crystal	symmetry	case	method	remark	result
SrGa2	P6/mmm	r2SCAN structure	PBEsol + Boltzmann transport with a constant mean free path	not checked against measurements	Δρ⊥/ρ0 (orbital, averaged over three axes, Bλ = 100 T·nm) 0.44 %; Δρ⊥/ρ0 (orbital, averaged over three axes, Bλ = 1000 T·nm) 18 %; orbital Δρ/ρ (B ∥ I, three-axis average, Bℓ = 100 T nm) 0.089 %; orbital Δρ/ρ (B ∥ I, three-axis average, Bℓ = 1000 T nm) 4.0 %
amorphous indium-gallium oxide (1:1 In:Ga)	-	In atom (bonded to 5 O; 3.63 Å from the defect) at an O vacancy holding two H (charge 0; as two H on metals; the missing O was bonded to 1 In and 2 Ga; nearest metals Ga at 1.9 Å, Ga at 2.0 Å, In at 2.2 Å, In at 3.5 Å and Ga at 3.7 Å)	LAK on r2SCAN geometries	such values missed their lab check, which had only other elements; a learned potential made the glass	¹¹⁵In quadrupolar coupling constant C_Q -182 MHz
wurtzite AlN	#186	aluminum-site lead	r²SCAN	-	Bader charge of the Pb atom in charge state +1 1.62 e; Bader charge of the Pb atom in charge state 0 1.22 e; Bader charge of the Pb atom in charge state -1 0.94 e
O_i point defect near the interface of a-HfO₂ on a-In₃GaZn₂O₈	-	2.8 Å into the amorphous HfO2 from interface 1, bonded to 3 Hf + 1 O at charge +2, bonded to 3 Hf at charge -2, Fermi level at the VBM of amorphous In3GaZn2O8, against O2 molecules	HISS	one site in one model; the defect moves or rebonds away from this site; not checked against measurements	defect formation energy in charge state +2 0.45 eV; defect formation energy in charge state 0 0.65 eV
bare Ru(0001)	-	surface Ru atom (bonded to 9 Ru, and to O and C of the adsorbate; level with the adsorbate-free surface's top heavy atom; one of 3 alike) beside intact adsorbed tricarbonyl(1,3-cyclohexadiene)ruthenium, coverage 0.99 per nm²	r2SCAN ΔSCF on r2SCAN+rVV10 geometries	its lab check passed, but had no case like this; at best metastable, as a reacted form is lower	Ru 3d5/2 core-level binding energy relative to EF (calibrated against one experimental peak) 279.94 eV; Ru 3d5/2 core-level shift with respect to the substrate line -0.06 eV; initial-state contribution to the Ru 3d5/2 core-level shift relative to the substrate peak -0.06 eV; relaxation contribution to the Ru 3d5/2 chemical shift with respect to the substrate peak 0.00 eV
the reaction SiCl2OCH(CH2N(CH3)2)(CH3)* → dmap* + SiCl2* on Ni/Si-terminated NiSi(111)	-	dmap: 1-dimethylamino-2-propoxide	rev-vdW-DF2	not checked against measurements	ΔEr (each adsorbed species calculated separately) -0.27 eV
cubic Pt	#225	freestanding (100) thin film (t = 1.76 nm), 9 atomic layers, 300 K, current along [011]	PBEsol	not checked against measurements	ballistic Landauer conductance per unit width at μ − EF = -0.2 eV 39.7 G₀/nm; ballistic Landauer conductance per unit width at μ − EF = -0.1 eV 39.1 G₀/nm; ballistic Landauer conductance per unit width at μ − EF = +0.1 eV 33.4 G₀/nm; ballistic Landauer conductance per unit width at μ − EF = +0.2 eV 30.3 G₀/nm
methylated amorphous SiO₂ with 2.8 × 10¹⁴ Si-CH₃/cm² and 1.4 × 10¹⁴ OH/cm² (SiOCH model)	-	reaction Ru(dmbd)(CO)3 → Ru(dmbd)(CO)2* + CO (Ru(dmbd)(CO)3 = tricarbonyl(2,3-dimethylbutadiene)ruthenium), 1.45 nm² cell, gas at 10 Pa	transition-state theory on HSE06-D3(BJ)//r2SCAN+rVV10	r2SCAN+rVV10 missed its lab check on sticking probabilities; one patch of a glass that a learned potential made; the slab may have a lower form	Arrhenius activation energy of the reaction from the adsorbed state at 250 °C 1.69 eV; base-10 logarithm of the unimolecular rate constant from the adsorbed state in s⁻¹ at 250 °C -3.1; log10(k_rev/s⁻¹) at 250 °C 8.5; log10 of the reaction probability per surface collision at 250 °C -15.5
Si dangling bond (backed by three N) near the interface of SiO2 on Si3N4 (model 2)	-	2.4 Å into the amorphous Si3N4 from interface 2	HSE06	one site in one model	net spin magnetic moment in charge state +1 0.00 μ_B; length of the shortest bond formed by the Si atom, with N, charge state +1 1.687 Å; IAO charge on the silicon atom (q = +1) 1.52 e
clean (1̄11) face of ZrO₂ in the monoclinic phase	-	Cl atom (in AlCl2; bonded to Al, and to Zr of the surface) of reacted AlCl3 (split into AlCl2 (on O and Zr) and Cl (on Zr)), coverage 0.75 per nm²	HSE06 ΔSCF on r2SCAN+rVV10 geometries	its lab check passed, but had no case like this; other products may be lower	Cl 2p3/2 core ionization energy (relative to the vacuum level of the surface with no adsorbate, calibrated using one experimental peak) 204.31 eV
oxygen interstitial (O_i) in low-density amorphous InGaZnO₄, density 4.75 g/cc	-	at a site where it rests at charge 0 as a peroxide ion, with O bonded to Zn at 1.95 Å, In at 2.15 Å, and O bonded to Zn at 2.12 Å, In at 2.29 Å, In at 2.31 Å	HISS	a learned potential made the glass; not checked against measurements, and a related check on crystals missed; a single hole may be bound too weakly; one site in one model	U_eff -0.12 eV
gaseous TaOCl⁻	-	doublet, anion of: chlorooxotantalum	ωB97X-D3(BJ)	-	r(Ta-O) 1.732 Å; r(Ta-Cl) 2.401 Å; Cl–Ta–O angle 128 deg
hexagonal Os	#194	freestanding (0001) thin film (t = 4.1 nm), 19 atomic layers	r²SCAN	a lower magnetic state may have been missed	density of states at the Fermi level 0.633 states/(eV atom)
the gas-phase dissociation AsOCl → AsCl + O	-	-	B2GP-PLYP-D3(BJ)//ωB97X-D3(BJ)	not checked against measurements	bond dissociation energy (BDE) at 0 K 5.20 eV
wurtzite GaN	P63mc	Li on Ga's site, charge 0, spin 1, about Cs symmetry, nucleus: Ga with 4 N at 1.92 to 1.96 Å, 1.96 Å from the atom with the most spin, mean of 3 alike	DD-PBE0 on HSE06 geometries	-	⁶⁹Ga quadrupole coupling constant 15.0 MHz; N↑ − N↓ in the atom's Voronoi cell -0.005 electrons
free-standing monolayer WSe2 (2H) under 2% biaxial tension	-	-	dielectric-dependent range-separated hybrid r2SCAN	-	theoretical band gap, Eg 2.29 eV
gas-phase reaction Zr(MeCp)(OtBu)3 → Zr(MeCp)(OH)(OtBu)2 + Me2C=CH2	-	-	PBE0-D3(BJ)	not checked against measurements	ΔH^‡(298 K), single step 241.8 kJ/mol; single-step entropy of the transition state relative to the reactants at 298 K and 1 bar -5 J/(mol K)
chlorine atom bound to the bare titanium(0001) surface	-	coverage 0.84 per nm²	vdW-DF2	-	shortest Cl_ads–Ti_surf bond distance 2.57 Å
freestanding HfO₂ membrane with (111) faces and 3 cation layers, derived from the centrosymmetric Pbcn polymorph	-	indexed on a 4.9 × 5.7 × 5.2 Å cell, bare	r2SCAN on r2SCAN+rVV10 geometries	not checked against measurements; it may have no barrier to the lower form; only metastable	surface energy per unit area (mean of both faces) 1.48 J/m2; energy with respect to the bulk monoclinic (P21/c) phase 831.4 meV per cation; abs. face-to-face vacuum-level offset 0.00 eV
alpha-Al₂O₃	-	aluminum-site iron, neutral, 5 unpaired electrons	HSE06 (partly with r2SCAN force constants) + T-matrix	not checked against measurements; leaves out scattering by the defect's spin or reorientation	phonon-scattering resonance frequency f_res 6.1 THz
a free-standing (-111) film of 6 cation layers cut from monoclinic (P21/c) HfO2	-	bare, doped with 1 Zr for Hf per 44 Å² cell, dopants in the outermost cation layer	one-shot HSE06 on r2SCAN+rVV10 orbitals and geometries	not checked against measurements; the k-mesh can miss a band edge	ionisation potential of the dopant-side surface 7.56 eV; ionization potential on the side away from the dopants 7.60 eV; electron affinity (EA) at the face closest to the dopants 2.15 eV; electron affinity of the far surface 2.20 eV; theoretical band gap (counting any surface states) 5.40 eV
Pca2₁ Hf₀.₅Zr₀.₅O₂ with 6.25% La on cation sites, compensated by vacancies on 1.56% of O sites	-	clamped to the polar phase's (111) plane at -3% biaxial strain, in its own lowest orientation, one quasi-random Hf15Zr15La2O63 cell	HSE06 on r2SCAN+rVV10 geometries	not checked against measurements	E_HOMO − E_HOMO(polar Pca2_1 film), anion-aligned -0.01 eV; conduction-band-minimum shift from the polar Pca21 film's value, anion-aligned 0.01 eV
the gas-phase ion-pair formation e⁻ + SiH2(NHMe2) → SiH(NHMe2)⁺ + H⁻ + e⁻	-	-	PBE0-D3(BJ)//ωB97X-D3(BJ)	not checked against measurements	thermochemical threshold at 0 K 8.76 eV
rock salt GaN with Mg on 25% of the cation sites and Ti on 25% of the cation sites	-	stress-free, one quasi-random Ga24Mg12Ti12N48 cell	HSE06 on r2SCAN+rVV10 geometries	the same calculation in r2SCAN+rVV10 missed its lab check	ΔE relative to wurtzite 309.0 meV per formula unit